DFT results

Task: estimate the r2SCAN+rVV10 result for the etch step (*O)3SiF + HF(g) → (*O)2SiF2 + *OH (HF breaking the Si-O back bond, with a neighbouring group of the surface as the proton's relay) on α-quartz SiO2(10-10) with 7.6 vicinal silanols per nm² (simulation box with 1.31 nm² in-plane area) (remark: charges from the smooth valence density).
Answer: transition-state Bader charge summed over all atoms of the incoming gas -0.12 e and Bader charge summed over all atoms from the incoming gas in the adsorbed-product configuration -0.15 e